First-principles data

[TASK] interstitial-type O defect near the boundary of non-crystalline Al2O3 on non-crystalline InGa3Zn2O8, on the a-InGa3Zn2O8 side, 0.2 Å from interface 1, bonds: 1 O at charge +2, 2 Ga and 2 Zn at charge -2 (remark: one site in one model; the glass itself may hold the carrier; the defect moves or rebonds away from this site; its depth differs with its charge; the same calculation in HSE06 missed its lab check): thermodynamic transition level ε(0/-2) relative to the valence band maximum of amorphous InGa3Zn2O8 = 0.56 eV
[r2SCAN+rVV10//rev-vdW-DF2] the reaction Mo(CH2CHCHCH2)(CH2CHCCH2)* → Mo(CH2CHCHCH2)* + CH2CHCCH2* on Mo(110) (remark: the same calculation in rev-vdW-DF2 missed its lab check): forward barrier Ea,fwd, referenced to the adsorbed reactant = 0.86 eV
[PBEsol on HSE06 geometries] all-amorphous HfO2-on-InGa3Zn2O8 stack, Ga vacancy with added 2 H (charge -1; 2.9 Å into the amorphous InGa3Zn2O8 from the interface; nearest its centre are H at 1.0 Å, H at 1.1 Å and O at 1.7 Å) in a stack (remark: atoms' shifts narrowly missed their lab check; one small model of the interface; includes a wider rearrangement of the stack): initial-state contribution to the defect-induced O 1s binding-energy shift ΔEB of an individual atom 1.7 Å from the defect center (algebraically lower of 2 distinct shifts at that distance) = 0.31 eV, initial-state O 1s BE shift due to the defect for the atom with the higher of 2 distinct values 1.7 Å from its center = 0.68 eV, initial-state O 1s binding energy shift due to the defect, for a single atom 2.0 Å from the defect centre = -0.65 eV, initial-state O 1s binding energy shift due to the defect, for a single atom 2.2 Å from the defect centre = -0.84 eV, initial-state Ga 2p binding energy shift due to the defect, for a single atom 2.5 Å from the defect centre = 0.42 eV, initial-state O 1s binding energy shift due to the defect, for a single atom 2.9 Å from the defect centre = 0.45 eV
[HSE06 (partly with r2SCAN force constants) + T-matrix and Boltzmann transport] InN, Zr_In, charge state +1, free-carrier scattering neglected, defect concentration 1 × 10²⁰ cm⁻³, directionally averaged (remark: the same calculation in r2SCAN missed its lab check on dopants that give free carriers; the defect's scattering is probably a little low): kL (T = 300 K, boundary scattering length 20 nm) = 11.5 W/(m K), kL (T = 300 K, boundary scattering length 100 nm) = 28.3 W/(m K), kL (T = 300 K, boundary scattering length 1000 nm) = 58.5 W/(m K)
[PBE0-D3(BJ) on r2SCAN+rVV10 geometries] amorphous TiSi2O6 network, one CO molecule (remark: not checked against measurements; a learned potential made the glass; in some cells counted from a lower form of the glass): solution energy E_sol at the lowest-energy site (gas-phase reference, negative = bound, median over 5 simulation cells) = -0.34 eV
[HISS] one F atom replacing one O atom in amorphous In-Ga-Zn oxide (In:Ga:Zn atomic ratio 1:2:1), O site with Ga–O = 1.84 Å, Zn–O = 1.92 Å and In–O = 2.10 Å before defect formation (remark: a learned potential made the glass; not checked against measurements; one site in one model; includes a lasting rearrangement of the glass): O vacancy filling energy relative to ½F2 (q = 0 empty, q = +1 filled, EF at the CBM, negative if exothermic) = -4.98 eV
[rev-vdW-DF2] the reaction CH3CH(CH3)OH* → CH3CH(CH3)O* + H* on Rh(111) precovered with 2.5 Me-amd per nm², 1.57 nm² cell, Me-amd: N,N'-dimethylacetamidinate (remark: this method missed its lab check on clean surfaces' barriers; it binds differently on the clean surface; the clean surface's cell may differ in width): change in apparent activation energy relative to the clean surface, both measured from the gas phase = -0.09 eV
[rev-vdW-DF2//r2SCAN+rVV10] ZnEt2 adsorbed on β-Si3N4(0001) with 6.0 Cl and 6.0 NH per nm², molecular adsorbate, areal density 0.67 nm⁻² (remark: not checked against measurements; at best metastable, as a reacted form is lower in r2SCAN+rVV10): binding energy to the surface (negative if bound) = -0.36 eV
[HSE06] O vacancy in the near-interface region of SiO2 on polar-face Al0.25Ga0.75N, Al0.25Ga0.75N(0001) metal face/a-SiO2 interface 1, 2.6 Å into the SiO2, at a site bonded to 2 Si (remark: one site in one model; a metastable level; this method missed its lab check): thermodynamic transition level ε(+1/0) relative to the valence band maximum of amorphous SiO2 = 1.88 eV, EC − Et (+1/0, a-SiO2) = 5.59 eV
[r2SCAN+rVV10] amorphous La2Si2O7 network, reaction Si-O + HCl → Si-Cl + H-O of one molecule with one Si-O bond, one scissile bond (1.6 Å, chosen for a low TS), attacked Si center bound to 4 O, leaving-group O to 1 Si and 2 La at 95° and 116° to the scissile bond (remark: a learned potential made the glass; other bonds change too; the molecule falls apart with no barrier; the attacked bond doesn't fully break): ZPE-corrected minus uncorrected reaction energy (both measured from the free gas and the empty glass) = 0.18 eV
[r2SCAN with semicore states] amorphous In-Ga oxide (In:Ga = 1:1), O atom (bonded to 2 In and 1 Ga at 1.85 to 2.17 Å), defect-free, quenched sample 5 (remark: such values missed their lab check; a learned potential made the glass): electric quadrupole coupling constant C_Q of the O-17 nucleus = 5.94 MHz
[r2SCAN-D4//ωB97X-D3(BJ)] gas-phase ligand-exchange reaction WH(O)2Cl + BH3 → WH2(O)2 + BH2Cl (remark: not checked against measurements): ΔH_rxn at 298 K = 56.9 kJ/mol
[r2SCAN] amorphous In-Ga-Zn-O (In:Ga:Zn = 4:2:3), O atom (bonded to 3 In and 1 Zn; 3.71 Å from the defect) at an O vacancy with one H 2.2 Å away (charge -1; as H on metal; the missing O was bonded to 1 In, 1 Ga and 2 Zn; the metals nearest to the vacant site are Zn at 1.4 Å, Ga at 1.5 Å, Zn at 2.0 Å, In at 2.4 Å and Zn at 3.4 Å) (remark: such values missed their lab check; a learned potential made the glass; it may ionize in a larger cell; metals trap two of the electrons, and in HSE06 such forms are almost never as stable as charge +1; the sign means little, as η is near 1): electric quadrupole coupling constant C_Q of the O-17 nucleus = 1.03 MHz, electric field gradient asymmetry parameter = 0.94
[r2SCAN] an O vacancy with added N near the interface of amorphous Al2O3 on amorphous InGaZnO4, 0.2 Å into the amorphous InGaZnO4 from interface 1 (remark: one site in one model; the glass itself may hold the carrier; the defect moves or rebonds away from this site; includes a wider rearrangement of the stack; its depth differs with its charge; the same calculation in HSE06 missed its lab check): thermodynamic transition level ε(+5/0) relative to the valence band maximum of amorphous InGaZnO4 = 1.32 eV, thermodynamic transition level ε(+4/-1) relative to the valence band maximum of amorphous InGaZnO4 = 1.16 eV
[PBEsol ΔSCF on HSE06 geometries] SiO2/Si(111), O atom (bonded to 2 Si at 1.63 to 1.64 Å with an angle of 150°; 0.0 Å from the defect's centre; 4.2 Å into the amorphous SiO2 from the interface) at an O dangling bond (backed by one Si) (charge 0; spin moment 1 μB; 4.2 Å into the amorphous SiO2 from the interface) in a stack (remark: atoms' shifts narrowly missed their lab check; one small model of the interface; the mean of any spin-split line; atoms move off their sites; the defect has rebonded away from its first site): ΔEB(O 1s) referenced to the average line position inside the a-SiO2 layer without the defect = -0.14 eV
[r2SCAN on r2SCAN+rVV10 geometries] amorphous Y2Si2O7, reaction Y-O + NH3 → Y-NH2 + H-O of one molecule with one Y-O bond, at one 2.3 Å bond picked as typical, with the attacked Y bonded to 7 O, and the leaving O to 1 Si and 3 Y at angles of 98°, 105° and 129° to the bond (remark: not checked against measurements; a learned potential made the glass; the search is unsure in glasses with a metal): energy of the molecular precursor state relative to the gas-phase molecule plus the empty glass = 0.17 eV